| Crystal | Space group | System | Functional | Remark | Result |
|---|---|---|---|---|---|
| monoclinic HfO2 | P21/c | P on O's site, on the O site with 3 Hf neighbours at a mean 2.08 Å, net spin 1 μB at charge +6 and 0 μB at charge +5, in a metastable form at charge +5 | hybrid DFT (HSE06) | it has rearranged away from the named sites; one charge is never the lowest (negative U); an unsure charge correction; one vibration describes it poorly; such values missed their lab check | Huang–Rhys factor in charge state +6, starting from the geometry of charge state +5 49; energy of the effective phonon mode at charge +6, 1D configuration coordinate for the +6/+5 transition 40 meV; Huang–Rhys factor in charge state +5, starting from the geometry of charge state +6 72; energy of the effective phonon mode at charge +5, 1D configuration coordinate for the +6/+5 transition 28 meV; FWHM at 0 K of the luminescence from electron capture by a centre of charge +6 0.44 eV |
| fully OH-functionalized Si(111), one OH per top-layer atom | - | surface Si atom (bonded to 4 Si; 2.4 Å below the surface's top heavy atom; one of 9 alike) | r2SCAN ΔSCF on r2SCAN+rVV10 geometries | an idealized termination | Si 2p3/2 photoelectron peak position on a vacuum-referenced binding-energy scale calibrated with one experimental line 103.34 eV; XPS chemical shift of Si 2p3/2 from the substrate component -0.28 eV; Si 2p3/2 initial-state shift vs. the substrate line -0.41 eV; final-state contribution to the Si 2p3/2 core-level shift relative to the substrate peak 0.13 eV |
| periodic (110) heterostructure of rutile-structured TiO2 and SnO2 | - | 1 and 1 cation planes in turn, stress-free, space group Pm, the ideal rutile cell's axes a ≤ b, single domain at 0 K and fixed strain | DFT-PBEsol | the same calculation in r2SCAN+rVV10 missed its lab check; the cell is polar, so this may be a frozen ferroelectric's response; undoped rutile TiO2 comes out much too soft | static relative permittivity εr (lowest principal value) 18.8; middle eigenvalue of ε_static 24.6; ε_static (largest eigenvalue) 97.7 |
| hydroxylated (-111) surface of monoclinic ZrO2 with 4.5 bridging OH groups per nm² | - | C atom (in C9H24HfN3; bonded to 3 H and C; one of 3 alike) of the adsorbed product of the step O-H* + Hf(NEtMe)4 → O-Hf(NEtMe)3* + HNEtMe, coverage 0.75 per nm² | HSE06 ΔSCF on r2SCAN+rVV10 geometries | its lab check passed, but had no case like this; the product may have lower forms | C 1s binding energy (referenced to the vacuum level of the adsorbate-free surface, calibrated to one measured line) 289.56 eV |
| [Fe(NH3)3(OH)(H2O)2]2+ in water | - | octahedral, sextet | B3LYP-D4/C-PCM with 12 explicit outer waters | - | mean Fe–N(ammine) distance 2.157 Å; mean bond length ⟨Fe–OH⟩ 1.908 Å; average iron–water bond length 2.115 Å; number of solute–H···OH₂ hydrogen bonds to the outer waters 9; no. of H-bonds accepted from outer H₂O 3 |
| Si0.5Ge0.5(100)(2×1) with two F per dimer (one on each atom) | - | etch step (*Si)SiF3 + HF(g) → *SiH + SiF4(g) (HF breaking the last Si-Si back bond; once the site has reacted with 2 F2), at the Si that starts bonded to F at 1.56, F at 1.58, F at 1.59 and Si at 2.34 Å, whose 2.34 Å bond breaks, 1.22 nm² cell | r2SCAN+rVV10 | its k-points omit Γ, so the gap may be too wide; may include the relief of strain in an etched pit; one random arrangement of the alloy; other bonds change too | highest occupied orbital energy ε_HOMO of the slab relative to E_vac (post-step, any volatile product removed) -7.09 eV; slab LUMO energy vs. vacuum after reaction, with any gas-phase product removed -5.45 eV |
| amorphous SiO2 with 4.1 OH per 100 Å² of surface | - | reaction O-H* + MoO2Cl2 → O-MoO2Cl* + HCl at a full inhibitor layer of HCOOH (bound by HCOOH + OH* → CHO2* + H2O; 4.1 per nm²), less one molecule per cell,, 1.45 nm² cell | optB88-vdW//r2SCAN+rVV10 | not checked against measurements; one patch of a glass that a learned potential made; the slab has a lower form | transition-state energy relative to the separated reactants 0.28 eV; activation energy from the adsorbed state 1.35 eV; ΔEr for forming the adsorbed products from the non-interacting reactants -0.21 eV; ΔEr for non-interacting reactants going to non-interacting products 0.25 eV |
| amorphous InGaZnO4 with 6.9 OH per nm² | - | reaction C4H9S* → C4H8 + S* + H* at a full inhibitor layer of butanethiol (bound by BuSH + OH* → C4H9S* + H2O; 5.2 per nm²), 1.16 nm² cell | rev-vdW-DF2//r2SCAN+rVV10 | r2SCAN+rVV10 missed its lab check on layers' densities and losses; one patch of a glass that a learned potential made; other bonds change too; the slab has a lower form | activation barrier 1.92 eV; ΔE_rxn (adsorbed products) 0.34 eV; reaction energy including product desorption 0.64 eV; by-product desorption energy 0.30 eV |
| precursor complex for gas-phase formation of MoO(OH)2F2 by addition of MoO2F2 and H2O | - | singlet | ωB97X-D3(BJ) | - | d(H–O) for the bond broken by the reaction 0.97 Å; Mayer bond order of the reaction's scissile H–O bond 0.97; r(Mo–O) for the bond made in the reaction 2.42 Å; Mayer bond order of the Mo–O bond formed in the reaction 0.21; r(H–O) for the bond made in the reaction 3.60 Å; Mayer bond order of the H–O bond formed in the reaction 0.00 |
| elementary step CH3CNC* + * → CH2CNC* + H* on Rh(111) | - | - | rev-vdW-DF2 | - | r(C···H) of the scissile bond in the transition structure 1.54 Å; absolute value of the transition-state imaginary frequency, frozen slab 840 cm⁻¹; Q_ads^TS (Bader, net) -0.51 e; zero-point vibrational energy correction to the forward reaction barrier -0.14 eV |
| amorphous Ta2O5 network | - | reaction Ta-O + HF → Ta-F + H-O of one molecule with one Ta-O bond, at one 1.84 Å bond picked as typical, with the attacked Ta bonded to 6 O, and the leaving O to 2 Ta at an angle of 145° to the bond, with the molecule beside it, before it reacts | r2SCAN+rVV10 | a learned potential made the glass | Bader atomic charge Q of the attacked tantalum centre 2.94 e; QTAIM charge of the leaving O atom -1.19 e; Bader charge on the F atom of the molecule -0.79 e; QTAIM charge of the transferred H atom 0.75 e |
| Sr- and O-deficient SrTiO3 perovskite (1 V_Sr and 1 V_O in 4 formula units) | - | lowest arrangement found, stress-free, space group P1 | DFT-PBEsol | not checked against measurements | lowest optical phonon frequency ω(Γ) for the 18-atom cell with no LO-TO correction 72 cm⁻¹; max. optical phonon freq. at Γ (18-atom cell, no NAC) 864 cm⁻¹ |
| gas-phase reaction Cu(dmap) → Cu + dmap | - | dmap: 1-dimethylamino-2-propoxo | r2SCAN-D4//PBE0-D3(BJ) | not checked against measurements | BDE at 298 K 279.6 kJ/mol |
| gaseous B(iBu)Cl2 | - | - | PBE0-D3(BJ) | - | d(B-C), centre to ligand 1.555 Å; d(B-Cl), centre to ligand 1.752 Å; intrinsic atomic orbital partial charge on the central boron 0.23 e; Q_Bader of the central B 2.02 e |
| single C atom adsorbed on the pristine β-Mo2N(001) surface | - | - | rev-vdW-DF2 | - | minimum adatom–Mo distance in the ground-state adsorption geometry 2.08 Å; zad − z_top(clean) at the lowest-energy site 0.20 Å; net Bader charge at the lowest-energy adsorption site -1.27 e; abs(μ_spin) on the adatom (Hirshfeld, lowest site) 0.00 Bohr magnetons |
| BiPd | P63/mmc, hexagonal | (0001) top surface, current along [11-20], single crystal with fully diffuse surfaces | r2SCAN + a Boltzmann size-effect model | not checked against measurements; its bulk resistivity comes from a calculation that missed its lab check | film resistivity ρ at t = 5 nm, T = 295 K 22.3 uOhm cm; film resistivity ρ at t = 10 nm, T = 295 K 16.6 uOhm cm; film resistivity ρ at t = 20 nm, T = 295 K 13.4 uOhm cm |